Simulation summary

Calculations on La<sub>2</sub>S<sub>2</sub>Te (space group Immm, orthorhombic) with DFT (PBEsol) yield a calculated E<sub>gap</sub> of 1.93 eV.
With DFT-LDA, we obtain for Be2PbS3 (space group P-3m1) (remark: doubtful: it includes the strain energy of another functional's geometry) an E<sub>form</sub> of -0.54 eV per atom.
With HSE06 hybrid DFT, we obtain for Mn<sub>2</sub>CoB<sub>2</sub> (space group Cmmm, orthorhombic) a calculated E<sub>gap</sub> of 0.00 eV.
With PET-MAD-S 1.6 (machine-learned potential), we obtain for CaAuN (space group P4<sub>2</sub>/mmc, tetragonal) a wavenumber of the lowest-lying optical phonon at the Brillouin zone centre (negative if imaginary) of -148.2 cm^-1.
Calculations on CdPbP2 (space group I-42d) (on the lattice of CdGeP2) with HSE06 hybrid DFT yield a calculated E<sub>gap</sub> of 0.74 eV.
With MACE-MPA-0 (machine-learned potential), we obtain for FePt<sub>2</sub>Ni (space group P4/mmm, tetragonal) (-0.75% strain applied along the [001] axis) a V/N of 13.7 A^3/atom.
Calculations on ordered GaTe<sub>0.5</sub>S<sub>0.5</sub> (space group P6<sub>3</sub>mc, hexagonal) with rVV10 yield an elastic stiffness coefficient c<sub>13</sub> of 12.59 GPa, an elastic stiffness coefficient c<sub>33</sub> of 39.79 GPa, an elastic stiffness coefficient c<sub>44</sub> of 7.37 GPa and a ν<sub>H</sub> of 0.281.
With r2SCAN meta-GGA, we obtain for scandium orthotantalate (ScTaO<sub>4</sub>) (space group P2<sub>1</sub>/c, monoclinic) an electron band mass of 0.69 mₑ.